Calculated properties

formula & system & method & Bader partial charge on the reacting Cu atom in the transition-state structure [e] & Bader partial charge on the reacting Ru atom in the transition-state structure [e] & Bader partial charge on the reacting C atom in the transition-state structure [e] \\
\hline
Cl-covered Cu(100) (θ = 0.5 ML, fourfold hollow, c(2×2)) & reaction Ru(tmm)(CO)3 → Ru(tmm)(CO)2* + CO* (and then CO leaves to the gas; Ru(tmm)(CO)3 = tricarbonyl(trimethylenemethane)ruthenium), 1.01 nm² supercell & r²SCAN+rVV10 & 0.69 & 0.75 & 1.06 \\